First-principles data

- Gd-Zn-Al compound GdZn₂Al₂ (I4/mmm, #139): hybrid DFT (HSE06) elastic constant C13 62.32 GPa, elastic constant C33 124.4 GPa, elastic constant C44 62.45 GPa, largest spin moment on one atom 7.159 μB, Poisson's ratio (Hill average) 0.233, longitudinal speed of sound in a polycrystal 5.021 km/s
- LiThNSe (R3̄m, #166): DFT (PBEsol) elastic constant C13 44.98 GPa, elastic constant C33 124.1 GPa, elastic constant C44 48.12 GPa, Poisson's ratio (Hill average) 0.267, longitudinal speed of sound in a polycrystal 4.416 km/s, transverse speed of sound in a polycrystal 2.491 km/s
- beryllium zinc cadmium telluride BeZn₂CdTe₄ (P4̄2m, #111): DFT (PBEsol) elastic constant C13 39.41 GPa, elastic constant C33 69.06 GPa, elastic constant C44 30.08 GPa, Poisson's ratio (Hill average) 0.300, longitudinal speed of sound in a polycrystal 3.761 km/s, transverse speed of sound in a polycrystal 2.011 km/s
- InAl₂As₂Sb (P3m1, #156): PBEsol+D3 elastic constant C13 34.73 GPa, elastic constant C33 119.6 GPa, elastic constant C44 26.52 GPa, Poisson's ratio (Hill average) 0.287, Vickers hardness (empirical estimate) 4.654 GPa, longitudinal speed of sound in a polycrystal 4.732 km/s
- In₂Al₃PAs₄ (I4̄m2, #119): DFT (LDA) elastic constant C13 54.14 GPa, elastic constant C33 100.8 GPa, elastic constant C44 47.26 GPa, Poisson's ratio (Hill average) 0.279, Vickers hardness (empirical estimate) 5.550 GPa, longitudinal speed of sound in a polycrystal 5.170 km/s
- potassium molybdenum chloride KMoCl₆ (R3̄, #148): DFT (PBEsol) elastic constant C13 5.94 GPa, elastic constant C33 16.95 GPa, elastic constant C44 3.85 GPa, largest spin moment on one atom 0.723 μB, Poisson's ratio (Hill average) 0.361, longitudinal speed of sound in a polycrystal 2.335 km/s
- SrV2PdO8 (P-3): DFT (PBEsol) elastic constant C13 37.00 GPa, elastic constant C33 97.72 GPa, elastic constant C44 43.47 GPa, Poisson's ratio (Hill average) 0.204, longitudinal speed of sound in a polycrystal 4.217 km/s, transverse speed of sound in a polycrystal 2.572 km/s
- Pb2SrS3 (P-3m1): DFT (PBEsol) elastic constant C13 44.70 GPa, elastic constant C33 86.63 GPa, elastic constant C44 47.51 GPa, Poisson's ratio (Hill average) 0.266, longitudinal speed of sound in a polycrystal 3.990 km/s, transverse speed of sound in a polycrystal 2.252 km/s
- Pb4CdS5 (I4): DFT (PBEsol) elastic constant C13 19.63 GPa, elastic constant C33 112.3 GPa, elastic constant C44 17.05 GPa, Poisson's ratio (Hill average) 0.297, longitudinal speed of sound in a polycrystal 3.529 km/s, transverse speed of sound in a polycrystal 1.897 km/s
- Zr₂Rh₂AsP (P4̄m2, #115): DFT (PBEsol) elastic constant C13 136.8 GPa, elastic constant C33 233.7 GPa, elastic constant C44 74.42 GPa, Poisson's ratio (Hill average) 0.335, longitudinal speed of sound in a polycrystal 5.731 km/s, transverse speed of sound in a polycrystal 2.856 km/s
- RbKCaH4 (I4mm): DFT (LDA) elastic constant C13 13.52 GPa, elastic constant C33 52.30 GPa, elastic constant C44 10.67 GPa, Poisson's ratio (Hill average) 0.263, longitudinal speed of sound in a polycrystal 4.548 km/s, transverse speed of sound in a polycrystal 2.580 km/s
- Zr-Rh-Cu compound ZrRh₂Cu (P4/mmm, #123): hybrid DFT (HSE06) elastic constant C13 160.2 GPa, elastic constant C33 289.2 GPa, elastic constant C44 102.4 GPa, Poisson's ratio (Hill average) 0.305, longitudinal speed of sound in a polycrystal 5.569 km/s, transverse speed of sound in a polycrystal 2.950 km/s
- yttrium orthoniobate (YNbO₄) (I4₁/amd, #141): DFT (PBEsol) elastic constant C13 85.15 GPa, elastic constant C33 269.2 GPa, elastic constant C44 30.62 GPa, Poisson's ratio (Hill average) 0.358, longitudinal speed of sound in a polycrystal 6.370 km/s, transverse speed of sound in a polycrystal 2.999 km/s
- silver zinc titanium telluride Ag₂ZnTiTe₄ (I4̄, #82): DFT (PBEsol) elastic constant C13 45.05 GPa, elastic constant C33 59.54 GPa, elastic constant C44 11.28 GPa, Poisson's ratio (Hill average) 0.407, longitudinal speed of sound in a polycrystal 3.284 km/s, transverse speed of sound in a polycrystal 1.300 km/s
- LaAlCO (R3̄m, #166): DFT (PBEsol) elastic constant C13 100.5 GPa, elastic constant C33 224.6 GPa, elastic constant C44 95.02 GPa, Poisson's ratio (Hill average) 0.265, longitudinal speed of sound in a polycrystal 6.729 km/s, transverse speed of sound in a polycrystal 3.808 km/s
- beryllium copper bromide BeCu₂Br₄ (I4̄2m, #121): GFN1-xTB (tight binding) elastic constant C13 23.80 GPa, elastic constant C33 41.72 GPa, elastic constant C44 14.82 GPa, Poisson's ratio (Hill average) 0.324, longitudinal speed of sound in a polycrystal 3.038 km/s, transverse speed of sound in a polycrystal 1.552 km/s
- lithium zirconium sulfide Li₄ZrS₄ (I4̄2m, #121): DFT (PBEsol) elastic constant C13 18.00 GPa, elastic constant C33 29.58 GPa, elastic constant C44 10.72 GPa, Poisson's ratio (Hill average) 0.284, longitudinal speed of sound in a polycrystal 4.554 km/s, transverse speed of sound in a polycrystal 2.500 km/s
- calcium bismuth sulfide CaBi₂S₄ (R3̄m, #166): rev-vdW-DF2 elastic constant C13 20.31 GPa, elastic constant C33 40.73 GPa, elastic constant C44 22.01 GPa, Poisson's ratio (Hill average) 0.234
- Au-Zn compound Au₃Zn (P4/mmm, #123): DFT (LDA) elastic constant C13 202.9 GPa, elastic constant C33 205.1 GPa, elastic constant C44 88.19 GPa, Poisson's ratio (Hill average) 0.420, longitudinal speed of sound in a polycrystal 3.799 km/s, transverse speed of sound in a polycrystal 1.412 km/s
- BeIn₂SiN₄ (I4̄2m, #121): DFT (PBEsol) elastic constant C13 135.4 GPa, elastic constant C33 265.7 GPa, elastic constant C44 109.6 GPa, Poisson's ratio (Hill average) 0.286, longitudinal speed of sound in a polycrystal 6.987 km/s, transverse speed of sound in a polycrystal 3.827 km/s
- cesium potassium hydride CsK₃H₄ (I4/mmm, #139): DFT (LDA) elastic constant C13 8.91 GPa, elastic constant C33 41.64 GPa, elastic constant C44 7.28 GPa, Poisson's ratio (Hill average) 0.279, longitudinal speed of sound in a polycrystal 3.591 km/s, transverse speed of sound in a polycrystal 1.988 km/s
- calcium magnesium antimonide CaMg₅Sb₄ (P3̄m1, #164): DFT (r2SCAN) elastic constant C13 21.71 GPa, elastic constant C33 80.51 GPa, elastic constant C44 18.83 GPa, Poisson's ratio (Hill average) 0.291, longitudinal speed of sound in a polycrystal 4.333 km/s, transverse speed of sound in a polycrystal 2.352 km/s
- Sc-Hf-Cu compound Sc₂HfCu (P4/mmm, #123): DFT (PBEsol) elastic constant C13 66.70 GPa, elastic constant C33 119.5 GPa, elastic constant C44 57.69 GPa, Poisson's ratio (Hill average) 0.283, longitudinal speed of sound in a polycrystal 4.513 km/s, transverse speed of sound in a polycrystal 2.481 km/s
- Sr-Au-Zn compound SrAu₂Zn (R3̄m, #166): DFT (PBEsol) elastic constant C13 34.72 GPa, elastic constant C33 73.03 GPa, elastic constant C44 20.69 GPa, Drude plasma energy (mean over directions) 5.994 eV, Drude plasma energy (in the basal plane) 6.880 eV, Drude plasma energy (along c) 3.622 eV
- Al₅As₄Sb (R3m, #160): DFT (PBEsol) elastic constant C13 35.68 GPa, elastic constant C33 132.6 GPa, elastic constant C44 32.09 GPa, Poisson's ratio (Hill average) 0.269, Vickers hardness (empirical estimate) 5.539 GPa, longitudinal speed of sound in a polycrystal 5.496 km/s
- Sr2HfS4 (I4/mmm): DFT (PBEsol) elastic constant C13 34.75 GPa, elastic constant C33 127.3 GPa, elastic constant C44 23.90 GPa, Poisson's ratio (Hill average) 0.292, longitudinal speed of sound in a polycrystal 4.890 km/s, transverse speed of sound in a polycrystal 2.651 km/s
- Pd-Ag-Ga compound Pd₂AgGa (I4/mmm, #139): DFT (PBEsol) elastic constant C13 153.4 GPa, elastic constant C33 196.8 GPa, elastic constant C44 64.18 GPa, Poisson's ratio (Hill average) 0.427
- MgTlO₆I (P312, #149): DFT (LDA) elastic constant C13 89.56 GPa, elastic constant C33 180.8 GPa, elastic constant C44 45.20 GPa, Poisson's ratio (Hill average) 0.322, longitudinal speed of sound in a polycrystal 5.448 km/s, transverse speed of sound in a polycrystal 2.793 km/s
- Ba-Sr-Mg compound BaSr₂Mg (P4/mmm, #123): DFT (PBEsol) elastic constant C13 11.88 GPa, elastic constant C33 18.34 GPa, elastic constant C44 12.81 GPa, Drude plasma energy (mean over directions) 2.739 eV, Drude plasma energy (in the basal plane) 2.846 eV, Drude plasma energy (along c) 2.511 eV
- VMoP2 (P-3m1): hybrid DFT (HSE06) elastic constant C13 155.6 GPa, elastic constant C33 503.6 GPa, elastic constant C44 249.8 GPa, Poisson's ratio (Hill average) 0.209, longitudinal speed of sound in a polycrystal 8.255 km/s, transverse speed of sound in a polycrystal 5.008 km/s
- Sn₃VS₇Te (P3m1, #156): rVV10 elastic constant C13 15.61 GPa, elastic constant C33 34.11 GPa, elastic constant C44 9.47 GPa, largest spin moment on one atom 1.302 μB, Poisson's ratio (Hill average) 0.276
- cesium sodium lithium selenide Cs₂NaLiSe₂ (P4̄m2, #115): DFT (PBEsol) elastic constant C13 15.26 GPa, elastic constant C33 29.99 GPa, elastic constant C44 8.41 GPa, Poisson's ratio (Hill average) 0.284, longitudinal speed of sound in a polycrystal 2.899 km/s, transverse speed of sound in a polycrystal 1.592 km/s